Computed values

[PBE] cotunnite (PbCl2) (Pnma): hole effective mass mh* harmonically averaged over directions = 2.061 mₑ
[optB88-vdW] WNb2ReS8 (P-6m2): E_form = -1.03 eV/atom